Computed values

Compound & Case & Method & Remark & log10 of the forward rate per vacant site (s⁻¹) from the gas at a reactant partial pressure of 1 Torr and 25 °C & log10 of the forward rate per vacant site (s⁻¹) from the gas at a reactant partial pressure of 1 Torr and 250 °C & log10 of the forward rate per vacant site (s⁻¹) from the gas at a reactant partial pressure of 1 Torr and 600 °C & log10 of the rate constant in s⁻¹ for passage from the adsorbed state through the TS at 25 °C & log10 of the rate constant in s⁻¹ for passage from the adsorbed state through the TS at 250 °C & log10 of the rate constant in s⁻¹ for passage from the adsorbed state through the TS at 600 °C \\
\hline
α-cristobalite SiO$_{2}$(101) surface with 4.9 single silanols/nm² & etch step (*CH2)SiF3 + HF(g) → *CH3 + SiF4(g) (HF breaking the last Si-C back bond), 1.63 nm² cell & transition-state theory on rev-vdW-DF2//r2SCAN+rVV10 & r2SCAN+rVV10 missed its lab check on barriers & -18.6 & -9.7 & -4.9 & -17.6 & -5.0 & 1.8 \\
Ge(110) with a single hydrogen atom chemisorbed on each first-layer germanium atom & etch step (*Ge)(*GeH)GeF2 + H2O(g) → (*Ge)GeF2(OH) + *GeH2 (H2O breaking the Ge-Ge chain bond; once the site has reacted with 1 HF), 1.36 nm² cell & transition-state theory on r2SCAN+rVV10 & this method missed its lab check on barriers & -17.1 & -9.0 & -4.5 & -12.1 & -2.1 & 3.2 \\